DFT results

When CoPt2Ni [P3m1] (-1.5% biaxial strain in the (0001) plane) is calculated with PBEsol, the net magnetic moment is 0.78 μB per atom. We ran LDA on VRuO4 [Cmmm] (on the lattice of NbRuO4) and found that its net magnetic moment is 0.06 μB per atom.